compound & space group & system & method & remark & result \\
\hline
monoclinic zirconia & - & silicon incorporated on the zirconium sublattice paired with silicon incorporated on the zirconium sublattice, charge -1, spin 1/2, about C1 symmetry, nucleus: O with 4 Zr at 2.14 to 2.29 Å, 3.91 Å from the atom with the most spin & HSE06 & this charge is never the stable one & isotropic hyperfine parameter a for ¹⁷O -2.25 MHz; anisotropic ¹⁷O hyperfine coupling constant b (A∥ = a + 2b) -3.68 MHz; ¹⁷O NQCC -1.09 MHz; asymmetry of the EFG tensor 0.18; spin density integrated over the atom's Voronoi cell 0.042 electrons; PAW-sphere p spin population of the atom 0.012 electrons \\
HfSiO4 & I41/amd & F on O's site next to a vacancy of O, charge 0, spin 1/2, about Cs symmetry, nucleus: O with 1 Si at 1.69 Å and 2 Hf at 2.11 to 2.25 Å, 1.69 Å from the atom with the most spin, mean of 2 alike & r2SCAN on HSE06 geometries & this charge is never the stable one; in a test radical the isotropic part was over 25% off the all-electron value & isotropic hyperfine parameter a for ¹⁷O -6.27 MHz; anisotropic ¹⁷O hyperfine coupling constant b (A∥ = a + 2b) -3.26 MHz \\